First-principles data

DFT-LDA run on CaIn2PbI3Br3 (P1) (remark: doubtful: it relaxed to a cell whose proportions differ from the given one's by over 8%) finished: me* = 0.71 m₀
DFT (PBEsol) run on In2S5Te (P1) finished: one-third of the trace of the high-frequency dielectric tensor = 7.143, n∞ (orientational average) = 2.673
LC-ωPBE run on Ag2Pb2S3 (C2/m), on the lattice of Na2Pb2S3 finished: theoretical VBM–CBM gap = 5.85 eV
SCAN run on AgAl4Mg (C2/m), +1.6% biaxial strain in the (001) plane finished: DOS near EF (about ±0.2 eV) = 0.357 states/eV per atom